{"formula": "Na2CrF4", "sg": "P2_1/c", "xc": "r2SCAN+U", "electron DOS mass m_de [m_e]": 0.65, "N_C (300 K) [per cm³]": 1.3e+19, "spacing of the two lowest conduction bands in the spin channel of the CBM [eV]": 0.03, "E_CBM(opposite spin) − E_CBM [eV]": 0.02, "effective mass of a hole (m*_h) [m_e]": 14, "density of states effective mass of holes [m_e]": 9.1}
{"formula": "K2Li14Zr3O14", "sg": "Immm", "xc": "r²SCAN", "electron DOS mass m_de [m_e]": 1.0, "N_C (300 K) [per cm³]": 2.6e+19, "energy separation between the two lowest conduction bands [eV]": 0.04, "effective mass of a hole (m*_h) [m_e]": 2.8, "density of states effective mass of holes [m_e]": 4.9, "hole effective density of states (Nv) at room temperature [per cm³]": 2.7e+20}
{"formula": "Ba4BiSbO", "sg": "I4mm", "xc": "r2SCAN+rVV10", "electron DOS mass m_de [m_e]": 0.29, "N_C (300 K) [per cm³]": 4e+18, "energy separation between the two lowest conduction bands [eV]": 0.29, "effective mass of a hole (m*_h) [m_e]": 0.34, "density of states effective mass of holes [m_e]": 0.85, "hole effective density of states (Nv) at room temperature [per cm³]": 2e+19}
{"formula": "NaGaNpO5", "sg": "C2/c", "xc": "r²SCAN", "electron DOS mass m_de [m_e]": 4.3, "N_C (300 K) [per cm³]": 2.2e+20, "spacing of the two lowest conduction bands in the spin channel of the CBM [eV]": 0.00, "density of states effective mass of holes [m_e]": 47, "hole effective density of states (Nv) at room temperature [per cm³]": 8e+21, "splitting between the top valence band and the next same-spin band [eV]": 0.00}